Simulation summary

Q: What does DFT (r2SCAN) give for B<sub>2</sub>CsIr<sub>2</sub>(001) (space group #139)?
A: The WF is 1.37 eV.

Task: estimate the r²SCAN+rVV10 result for Ag<sub>2</sub>S<sub>3</sub>Si (space group #12).
Answer: formation energy per atom -0.41 eV/atom